Simulation summary

DFT (r2SCAN) run on CoPt₂Ni₂ (I4mm, tetragonal), gold on the platinum site (Au_Pt) (next to 4 Co, 4 Ni and 4 Pt), sublattice concentration 1/10 finished: average DOS within approximately ±0.4 eV of the Fermi level = 0.975 states/eV per atom, spin polarization near the Fermi level = -64.84 %, total spin moment m_s of the cell = 21.52 μB, highest spin magnetic moment among all atomic sites = 2.142 μB
hybrid DFT (HSE06) run on YI3, La substituting for Y in a sheet, 1 in 8 finished: electron affinity = 3.15 eV
N12 run on Ba₄Zn₂As₂BiSb (Pm, monoclinic) (remark: doubtful: the gap is so narrow that the bands may be inverted) finished: average electron effective mass = 0.11 mₑ
MGGAC run on RhCu₄Al₅, (110)-oriented slab, t_film ≈ 9 Å, surface ∥ parent {310}_cubic, outermost Cu → Co finished: average DOS within approximately ±0.2 eV of the Fermi level = 0.409 states/eV per atom, spin polarization near the Fermi level = -21.60 %
DFT (r2SCAN) run on MgRhZn (I4mm, tetragonal), gallium on the zinc site (Ga_Zn), sublattice concentration 1/9 finished: average DOS within approximately ±0.4 eV of the Fermi level = 0.274 states/eV per atom
hybrid DFT (HSE06) run on Zn7Al (Fm-3m), neutral Al vacancy, 32-atom cell, Al-rich (remark: doubtful: it includes the strain energy of another functional's geometry) finished: ΔE_f = 0.29 eV
DFT (LDA) run on Ta₂Ru₃Si₂ (R3m, rhombohedral), neutral missing silicon atom (V_Si) (11-fold site), vs. pure elements, 28 atoms/cell finished: ΔE_f = 5.11 eV
hybrid DFT (HSE06) run on Au (Fm-3m), Cd substituting for Au, 1 in 27 (remark: doubtful) finished: average DOS within approximately ±0.4 eV of the Fermi level = 0.277 states/eV per atom